Calculations on the vacancy–vacancy complex (VO–VO) in corundum (Al₂O₃) (overall spin moment 1 μB when the defect charge is +1, 0 μB when it is 0) with DFT (r2SCAN) (remark: such energies were too low in their lab check) yield a photon energy of vertical emission on electron capture at charge +1, if radiative of 2.43 eV, an E_opt (vertical), electron photoionization to the conduction band from charge 0 of 4.75 eV, a vertical transition energy for radiative hole capture, initial charge state 0 of 2.41 eV and a vertical photoionisation energy for hole release from charge state +1 of 4.72 eV.